We ran DFT-PBEsol on In3PAs2 in I-4m2 and found that its formation energy per atom is -0.19 eV/atom.
We ran DFT-PBE on Sr2ZrRuO6 in P4/mmm (started as P4/mmm) and found that its formation energy per atom is -2.48 eV/atom.
When Nb4Cr4CN3 in Amm2, No. 38 is calculated with SevenNet-0 (machine-learned potential), the formation energy per atom is -0.69 eV/atom.
When Rb2Sn2H5Br in P4/mmm, No. 123 is calculated with PBE+D3, the formation energy per atom is -0.17 eV/atom.
When MgPb3ZnTe5 in Cm is calculated with DFT-PBEsol, the formation energy per atom is -0.39 eV/atom.
We ran r2SCAN+rVV10 on B6N5As in R32, No. 155 and found that its formation energy per atom is -0.75 eV/atom.
We ran SevenNet-l3i5 (machine-learned potential) on InBN2 in P-6m2, No. 187 (remark: doubtful: it includes the strain energy of another functional's geometry) and found that its formation energy per atom is 1.07 eV/atom.
We ran PW91 on Zr3TiSiAl3 in Pm, No. 6 (remark: doubtful: it includes the strain energy of another functional's geometry) and found that its formation energy per atom is -0.45 eV/atom.
We ran DFT-PBE on LiFeS2O8 in C2/m, No. 12 (remark: doubtful: it includes the strain energy of another functional's geometry) and found that its formation energy per atom is -1.41 eV/atom.
When SnPtS2Se2 in P2/m, No. 10 is calculated with rev-vdW-DF2, the formation energy per atom is -0.45 eV/atom.
When ReSeTe in P-6m2, No. 187 is calculated with DFT (LDA) (remark: doubtful), the formation energy per atom is 0.05 eV/atom.
We ran DFT-PBEsol on Sn3Pb3Si2 (tin lead silicide) in Pmm2, No. 25 and found that its formation energy per atom is 0.26 eV/atom.
We ran PBE+D3 on In2TeSe in Cm, No. 8 (Cm atomic arrangement with 48% mixed pairs) (remark: doubtful: it includes the strain energy of another functional's geometry) and found that its formation energy per atom is -0.44 eV/atom.
We ran DFT (r2SCAN) on SiGe in I-4m2, No. 119 (remark: doubtful: it includes the strain energy of another functional's geometry) and found that its formation energy per atom is 0.45 eV/atom.
When NbMoS4 (niobium molybdenum sulfide) in Pm, No. 6 is calculated with optB88-vdW, the formation energy per atom is -1.17 eV/atom.
We ran DFT-PBE on HfZr2CN2 in P3m1, No. 156 and found that its formation energy per atom is -1.53 eV/atom.